Calculated properties

Q: What does PBEsol give for SrAu2SiSSe3 in P1 (on the lattice of SrAg2SiSSe3) (remark: without LO-TO splitting)?
A: The ω_max(Γ) is 473 1/cm.